Calculated properties

PBEsol predicts that the (110) surface of Sr$_2$Ru$_3$O$_8$ [C2/m, no. 12] (thickness t = 5.4 Å) has a DOS near E$_F$ (about ±0.2 eV) of 0.603 states/eV per atom, a spin polarization near the Fermi level of 18.56 % and a largest atomic spin magnetic moment of 0.425 Bohr magnetons. PBEsol gives the (110) surface of MnPdAl$_2$ [P4/mmm, no. 123] (thickness t = 8.0 Å) a DOS near E$_F$ (about ±0.2 eV) of 0.537 states/eV per atom, a spin polarization near the Fermi level of -19.70 % and a largest atomic spin magnetic moment of 2.844 Bohr magnetons. WC gives a (10$\bar{1}$1) surface slab of Pt$_2$PdIn$_4$ (slab thickness of about 7 Å, indexed in the ordered cell, In atoms nearest the surface replaced with Mg) (remark: doubtful) a DOS near E$_F$ (about ±0.2 eV) of 0.408 states/eV per atom. PBEsol predicts that the (110) surface of LaPdGa$_4$ [Cmcm, no. 63] (thickness t = 4.2 Å) (remark: doubtful) has a DOS near E$_F$ (about ±0.2 eV) of 0.603 states/eV per atom. r²SCAN gives the (10$\bar{1}$0) surface of Y$_2$Fe$_3$Si [P6$_3$/mmc, no. 194] (thickness t = 13.2 Å) a DOS near E$_F$ (about ±0.2 eV) of 0.744 states/eV per atom and a spin polarization near the Fermi level of -59.31 %. r²SCAN predicts that the (100) surface of Y$_5$Bi$_4$Te [I4/m, no. 87] (thickness t = 9.8 Å) (remark: doubtful) has a DOS near E$_F$ (about ±0.2 eV) of 0.349 states/eV per atom. PBEsol gives the (110) surface of InAl$_5$ [P4/mmm, no. 123] (thickness t = 10.4 Å) a DOS near E$_F$ (about ±0.2 eV) of 0.449 states/eV per atom. PBEsol gives the (100) surface of CaCu4Zn4 [I4/m] (8.2 Å film) a DOS near E$_F$ (about ±0.2 eV) of 0.344 states/eV per atom. r²SCAN gives V2IrC [P63/mmc] a DOS near E$_F$ (about ±0.2 eV) of 0.575 states/eV per atom. PBEsol predicts that the (110) surface of Au$_8$Ag [I4/mmm, no. 139] (thickness t = 12.2 Å) has a DOS near E$_F$ (about ±0.2 eV) of 0.323 states/eV per atom. HSE06 predicts that the (110) surface of LaAuCuGa$_2$ [P4/nmm, no. 129] (thickness t = 4.3 Å) has a DOS near E$_F$ (about ±0.2 eV) of 0.550 states/eV per atom. PBEsol predicts that the (100) surface of Sc$_5$GeTe$_4$ [I4/m, no. 87] (thickness t = 18.2 Å) has a DOS near E$_F$ (about ±0.2 eV) of 0.561 states/eV per atom. r²SCAN gives a (100) surface slab of Ca$_4$Sb$_2$N (slab thickness of about 10 Å, indexed in the ordered cell, Ca atoms nearest the surface replaced with Sr) a DOS near E$_F$ (about ±0.2 eV) of 0.878 states/eV per atom. BEEF-vdW predicts that the (100) surface of BaZn$_2$Sb$_2$ [P4/nmm, no. 129] (thickness t = 7.6 Å) has a DOS near E$_F$ (about ±0.2 eV) of 0.487 states/eV per atom. r²SCAN predicts that Co$_3$PdNi$_3$ [I4mm, no. 107] has a DOS near E$_F$ (about ±0.2 eV) of 0.944 states/eV per atom, a spin polarization near the Fermi level of -68.42 % and a largest atomic spin magnetic moment of 2.060 Bohr magnetons. HSE06 predicts that the (10$\bar{1}$0) surface of SrLa$_2$ [P$\bar{3}$m1, no. 164] (thickness t = 6.6 Å) has a DOS near E$_F$ (about ±0.2 eV) of 1.008 states/eV per atom. SCAN+rVV10 gives the (10$\bar{1}$0) surface of YPd$_2$Si [P6$_3$/mmc, no. 194] (thickness t = 7.3 Å) a DOS near E$_F$ (about ±0.2 eV) of 0.729 states/eV per atom. WC predicts that FeCu$_2$Al$_4$ [R$\bar{3}$m, no. 166] has a DOS near E$_F$ (about ±0.2 eV) of 0.348 states/eV per atom. PBEsol predicts that the (110) surface of La3Ag2Zn [P4/mmm] (5.3 Å film) has a DOS near E$_F$ (about ±0.2 eV) of 1.584 states/eV per atom. r²SCAN+D3(BJ) predicts that the (110) surface of SrCuGe [I4$_1$md, no. 109] (thickness t = 6.1 Å) has a DOS near E$_F$ (about ±0.2 eV) of 0.705 states/eV per atom. PBEsol gives a (110) film of CaLa4Au5 (about 10 Å thick ({110} on the underlying cubic axes), with Y for the outermost Ca) a DOS near E$_F$ (about ±0.2 eV) of 0.879 states/eV per atom. HSE06 gives the (100) surface of BaMg$_2$AgSi [I4mm, no. 107] (thickness t = 6.8 Å) a DOS near E$_F$ (about ±0.2 eV) of 0.520 states/eV per atom. r²SCAN predicts that the (010) surface of Y$_5$ZrN$_6$ [C2/m, no. 12] (thickness t = 10.2 Å) has a DOS near E$_F$ (about ±0.2 eV) of 0.252 states/eV per atom. PBEsol gives the (110) surface of Ta$_5$W$_4$Pd [P4/mmm, no. 123] (thickness t = 9.1 Å) a DOS near E$_F$ (about ±0.2 eV) of 0.767 states/eV per atom. HSE03 predicts that the (110) surface of MnCo5 [P4/mmm] (3.4 Å film) has a DOS near E$_F$ (about ±0.2 eV) of 0.215 states/eV per atom, a spin polarization near the Fermi level of 5.05 % and a largest atomic spin magnetic moment of 4.039 Bohr magnetons. r²SCAN predicts that the (110) surface of NbMoPd4 [Pmmm] (4.5 Å film) has a DOS near E$_F$ (about ±0.2 eV) of 0.780 states/eV per atom. LDA predicts that BaCa2Au2 [Cmc21] (remark: doubtful) has a DOS near E$_F$ (about ±0.2 eV) of 0.692 states/eV per atom. PBEsol predicts that the (100) surface of HfWO$_4$ [Cmmm, no. 65] (thickness t = 10.2 Å) has a DOS near E$_F$ (about ±0.2 eV) of 0.438 states/eV per atom. HISS gives the (10$\bar{1}$0) surface of Ti$_3$Cu$_4$Ge$_2$ [P$\bar{6}$2m, no. 189] (thickness t = 5.3 Å) a DOS near E$_F$ (about ±0.2 eV) of 0.533 states/eV per atom. HSE06 gives Ta$_3$W$_2$C$_5$ [Immm, no. 71] a DOS near E$_F$ (about ±0.2 eV) of 0.305 states/eV per atom. r²SCAN gives the (110) surface of La$_3$RhSe$_2$ [I4/mmm, no. 139] (thickness t = 12.1 Å) a DOS near E$_F$ (about ±0.2 eV) of 0.565 states/eV per atom. PBEsol+SOC predicts that Pr$_2$Pt$_2$In [P4/mbm, no. 127] has a DOS near E$_F$ (about ±0.2 eV) of 3.217 states/eV per atom, a largest atomic spin magnetic moment of 1.809 Bohr magnetons and a max. abs. orbital moment on a single atom of 1.663 Bohr magnetons.